CaMnSn (space group P4/nmm, no. 129) | hybrid DFT (HSE06) | calculated least direct gap 0.49 eV
Hf$_{5}$ZrZn$_{6}$ (space group Immm, no. 71) | DFT (r2SCAN) | mean interband ε2 from 800 to 2500 nm 31
BaCu2Ga2 (space group C2/c) | DFT (r2SCAN) | interband ε2 (3 eV) 11 | interband ε2 (5 eV) 5.6
LiVHP$_{2}$O$_{7}$ (space group P$\bar{1}$, no. 2) | r2SCAN+U shifted to the HSE06 gap | refractive index at 589 nm (at 47° from c) 1.64 | refractive index at 589 nm (at 23° from b) 1.66 | refractive index at 589 nm (at 49° from c) 1.69
Ru$_{4}$AuGa$_{5}$ (space group P4/mmm, no. 123) | DFT (r2SCAN) | elastic constant (C11) 287 GPa | elastic constant (C12) 159 GPa | elastic constant (C13) 139 GPa | elastic constant (C33) 298 GPa | elastic constant (C44) 50.5 GPa | elastic constant (C66) 96.5 GPa
Pd$_{8}$GeBi$_{2}$ (space group Immm, no. 71) | DFT (r2SCAN) | interband ε2 (0.5 eV) 62 | interband ε2 (0.75 eV) 41 | interband ε2 (1 eV) 35 | interband ε2 (1.25 eV) 28 | interband ε2 (1.5 eV) 23 | interband ε2 (2 eV) 16
Sr$_{2}$AgAu$_{6}$Si (space group C2/m, no. 12) | DFT (r2SCAN) | states at the Fermi level 0.36 per eV per atom
Hf$_{4}$C$_{2}$AsP (space group P$\bar{6}$m2, no. 187) | DFT (r2SCAN) | mean interband ε2 from 800 to 2500 nm 8.4
Yb$_{2}$(C$_{2}$O$_{4}$)(HPO$_{3}$)$_{2}$·4H$_{2}$O (space group P$\bar{1}$, no. 2) | DFT (r2SCAN) | energy above hull 109 meV/atom | cohesive energy 4.69 eV/atom | density 3.65 g/cm³ | formation energy with spin-orbit coupling -1.721 eV/atom
Rb$_{2}$CoI$_{4}$ (space group P2$_{1}$/m, no. 11) | r2SCAN+U+rVV10 | largest spin moment within a sphere 2.58 μB
Y$_{4}$MgPd (space group F$\bar{4}$3m, no. 216) | DFT (r2SCAN) | elastic constant (C11) 81.4 GPa | elastic constant (C12) 35.8 GPa | elastic constant (C44) 19.9 GPa
LiSrHg$_{2}$F$_{8}$ (space group P$\bar{1}$, no. 2) | DFT (r2SCAN) | volume 14.3 Å³ per atom